DFT results

## InAl2P3 (indium aluminum phosphide) (P3m1), point defect Zn_Al (site 4 of 4), 1 in every 16 substituted
r2SCAN results
energy of substitution: 1.47 eV

## Sr-Mg-Ga compound SrMg6Ga2 (P4/mmm), point defect Al_Mg (site 1 of 3), 1 in every 24 substituted
PBEsol results
energy of substitution: 0.06 eV

## Sc3AsS2 (P-3m1), point defect P_As, 1 in every 4 substituted
SOGGA results
energy of substitution: -0.40 eV

## Ag4Zn (C2/m), Cu substituting for Ag (next to 8 Ag and 4 Zn), 1 in 28
r2SCAN results
energy of substitution: 0.24 eV

## In2Ga4Te5Se, point defect As_Te (site 3 of 5) in a sheet, 1 in every 15 substituted
HSE06 results
energy of substitution: 1.60 eV

## ilmenite-type magnesium metagermanate, point defect Sn_Mg, 1 in every 8 substituted
PBEsol results
energy of substitution: 5.53 eV

## Nb-Co compound NbCo2 (Fd-3m), point defect Fe_Nb, 1 in every 8 substituted
r2SCAN results
remark: doubtful: the cells may be in different spin or electronic states, so their differences needn't come from the stated change
energy of substitution: -2.03 eV

## Nb3Mo3SnGe (R3), Sb substituting for Sn, 1 in 4
PBEsol results
energy of substitution: -0.18 eV

## MgCdZnSe3 (Imm2), Al substituting for Zn, 1 in 5
r2SCAN results
energy of substitution: 0.98 eV

## L12 PdCu3 (Pm-3m), Mg substituting for Pd, 1 in 8
WC results
remark: doubtful: it includes the strain energy of another functional's geometry
energy of substitution: 0.02 eV

## Ti-Co compound Ti4Co3 (R-3), point defect Nb_Ti (next to 7 Co and 7 Ti), 1 in every 16 substituted
PBEsol results
energy of substitution: 0.66 eV

## MnAg3Se4 (manganese silver selenide) (I-42m), point defect Fe_Mn, 1 in every 4 substituted
PBEsol results
energy of substitution: 0.40 eV

## ordered CaGa0.5Al0.5 (Cmcm), point defect In_Al, 1 in every 8 substituted
rev-vdW-DF2 results
remark: doubtful: it includes the strain energy of another functional's geometry
energy of substitution: -0.09 eV

## Y2Pd3ZnSi4 (yttrium palladium zinc silicide) (P-4m2), point defect Ni_Pd (5-fold site), 1 in every 12 substituted
HSE06 results
energy of substitution: 0.03 eV

## kesterite CZTSe (I-4), point defect Cl_Se, 1 in every 20 substituted
MACE-MPA-0 (machine-learned potential) results
energy of substitution: -0.13 eV

## V-Pt compound VPt3 (Pm-3m), point defect Ir_Pt, 1 in every 24 substituted
optPBE-vdW results
remark: doubtful: it includes the strain energy of another functional's geometry
energy of substitution: 0.12 eV